Computed values

Cu₂HgSnSeTe₃ in Ama2 | PET-OMat-S (machine-learned potential) | bulk modulus: 45 GPa
LuTaO₄ in Cmc2₁ | MACE-MPA-0 (machine-learned potential) | bulk modulus: 134 GPa
Ba₃CdO₄ in Cmmm | PBEsol | bulk modulus: 65 GPa
LuCl3 in P63/m | r2SCAN (remark: doubtful: the cell is unstable against strain in DFT) | bulk modulus: 17 GPa
Sr₂CoGe in R3m, cell parameters taken from Sr₂IrGe | r2SCAN (remark: doubtful: differences from other cells or methods may come from unequal k-meshes, smearings or other settings) | bulk modulus: 19 GPa
MgZn3S2Se2 in Pmm2 | PET-MAD-S 1.6 (machine-learned potential) | bulk modulus: 64 GPa
GeGaBiSe in P3m1 | BEEF-vdW | bulk modulus: 22 GPa
Nb₄Ge₃ in I4/mmm | PET-OMat-S (machine-learned potential) | bulk modulus: 154 GPa